Simulation summary

| Compound | Symmetry | Method | E<sub>form</sub> [eV per atom] |
|---|---|---|---|
| Mg<sub>3</sub>Hf<sub>5</sub>Zr | Cm | DFT (PBEsol) | 0.0 |
| Mg<sub>6</sub>Zr<sub>2</sub>NbPb<sub>3</sub> | C2/m | MACE-MPA-0 (machine-learned potential) | 0.0 |
| Na<sub>2</sub>PbCl<sub>4</sub> | Cmmm | PET-OMAD-S (machine-learned potential) | -1.5 |
| HgMg<sub>3</sub>S<sub>2</sub>Te<sub>2</sub> | Cm | PET-OMat-S (machine-learned potential) | -0.9 |
| CuAlSi<sub>2</sub>O<sub>6</sub> | R32 | RPA@r2SCAN | -2.4 |
| MoNi | Pmma | DFT (r2SCAN) | 0.0 |
| AgCu<sub>2</sub>In | Ama2 | DFT (r2SCAN) | 0.0 |
| Mo2GaC | R3m | PET-OMAD-S (machine-learned potential) | -0.2 |
| Au<sub>2</sub>HgGeS<sub>2</sub>Te<sub>2</sub> | Fmm2 | DFT (r2SCAN) | -0.1 |
| ScTiNi<sub>4</sub> | F-43m | MACE-MPA-0 (machine-learned potential) | -0.4 |
| Nb<sub>2</sub>RuNiSn<sub>2</sub> | I-42d | DFT (PBEsol) | -0.3 |
| Ba<sub>5</sub>RaAs<sub>3</sub>I<sub>3</sub> | Cm | PET-MAD-S 1.6 (machine-learned potential) | -1.8 |
| Ga<sub>3</sub>B<sub>2</sub>NSb<sub>4</sub> | R3m | DFT (PBEsol) | 0.3 |
| CuAuZnGeSe<sub>4</sub> | I-4 | DFT (PBEsol) | -0.2 |
| Zr<sub>4</sub>Ta<sub>4</sub>CuAu<sub>3</sub> | I4mm | r2SCAN+D3(BJ)-ATM | -0.3 |
| MgTiIrZn | F-43m | optPBE-vdW | -0.5 |